Calculated properties

At the r²SCAN level, tetragonal Ti5Ta4 (I4/mmm, no. 139) shows a cell volume per atom of 18 Å3/atom.
At the PBEsol level, tetragonal Mg5Sr2Si3 (P4mm, no. 99) shows a cell volume per atom of 24 Å3/atom.
At the PET-OMAD-S+D3(BJ) (machine-learned potential) level, rhombohedral Ga6InP3As4 (R3m, no. 160) shows a cell volume per atom of 22 Å3/atom.
At the SevenNet-0 (machine-learned potential) level, Co3Si2 (P4/mmm) shows a cell volume per atom of 11 Å3/atom.
At the PBEsol level, rhombohedral Al3CuRu4 (R-3m, no. 166) shows a cell volume per atom of 13 Å3/atom.
According to r²SCAN+D3(BJ), TiSn3SSe7 (P3m1) has a cell volume per atom of 25 Å3/atom.
According to rVV10, tetragonal oxygen (P4_12_12, no. 92) (remark: doubtful) has a cell volume per atom of 18 Å3/atom.
According to PBEsol, tetragonal Ti4NbN5 (I4/mmm, no. 139) has a cell volume per atom of 10 Å3/atom.